Computed values

The P interstitial in zincblende GeSi (modeled as ordered, charge state q = +1) was studied in r2SCAN + T-matrix (remark: not checked against measurements; the real, disordered material conducts heat much less well; rough, as an atom is too loosely held to be harmonic), where its resonant phonon-scattering frequency equals 1.5 THz. Rh on Si's site in 4H-SiC (space group P63mc) (4H polytype, hexagonal (h) Si site, charge +1) was studied in HSE06 (partly with r2SCAN force constants) + T-matrix (remark: not checked against measurements; the defect's scattering is probably a little low; a weak resonance can come from the cell's size; from a small supercell, whose images affect the defect strongly), where its resonant phonon-scattering frequency equals 4.6 THz.